Task: estimate the B2GP-PLYP-D3(BJ)//ωB97X-D3(BJ) result for the gas-phase dissociation SnEt3Cl → SnEt3 + Cl (remark: not checked against measurements).
Answer: D_0 4.27 eV

Q: What does B2GP-PLYP-D3(BJ)//ωB97X-D3(BJ) give for cleavage of the ZrI–Cl bond in gas-phase ZrClI (remark: not checked against measurements; a ground state's spin is unsure)?
A: The D_0 is 5.38 eV.

Q: What does B2GP-PLYP-D3(BJ)//ωB97X-D3(BJ) give for gas-phase SiH(SiH3)2 fragmentation yielding SiH3SiH and SiH3 (remark: not checked against measurements)?
A: The D_0 is 2.62 eV.

Q: What does r2SCAN-D4//ωB97X-D3(BJ) give for the gas-phase dissociation Ru(CO)2(PH3) → Ru(CO)(PH3) + CO (remark: not checked against measurements; a ground state's spin is unsure)?
A: The D_0 is 2.14 eV.

Q: What does B2GP-PLYP-D3(BJ)//ωB97X-D3(BJ) give for the gas-phase dissociation GaF3(py) → GaF3 + pyridine (py: pyridine) (remark: not checked against measurements)?
A: The D_0 is 1.80 eV.

Task: estimate the B2GP-PLYP-D3(BJ)//ωB97X-D3(BJ) result for the gas-phase dissociation ZrCl(OH)2 → Zr(OH)2 + Cl (remark: not checked against measurements; a ground state's spin is unsure).
Answer: D_0 5.49 eV

Q: What does ωB97M-V//ωB97X-D3(BJ) give for gas-phase SeCl(NH2) fragmentation yielding SeCl and NH2 (remark: not checked against measurements)?
A: The D_0 is 2.58 eV.

Task: estimate the ωB97M-V//ωB97X-D3(BJ) result for the gas-phase dissociation SiMe2(NMe2)2 → SiMe2(NMe2) + NMe2 (remark: not checked against measurements).
Answer: D_0 4.17 eV